First-principles data

We ran SCAN on LaHfNO2 (I212121) (remark: doubtful: it includes the strain energy of another functional's geometry) and found that its formation energy per atom is -3.22 eV/atom.